Computed values

## α-cristobalite SiO2(101) with 4.9 single silanols per nm², Br atom (in BrHOSb; bonded to Sb) of the adsorbed product of the step O-SbBr2* + H2O → O-SbBr(OH)* + HBr (earlier: SbBr3 binds at O-H and loses Br as HBr), coverage 0.61 per nm²
r2SCAN+rVV10 results
remark: the product may have lower forms
internuclear distance of the bromine-antimony bond: 2.55 Å
vertical distance above the highest heavy atom of the adsorbate-free surface: 2.1 Å